WN on β-Ga2O3(001) | r2SCAN with HSE06 band edges (remark: this method failed its lab check) | n-type Schottky barrier: 0.57 eV | p-type Schottky barrier: 3.62 eV